Crystal, Symmetry, Case, Functional, "Closest cerium–phosphorus distance, charge state 0 [Å]", "Ce displacement from the ideal lattice site, charge state 0 [Å]"
InAlP₂, "P4̄m2, tetragonal", Ce at the In position (CeIn), DD-RSH-CAM, 2.75, 0.07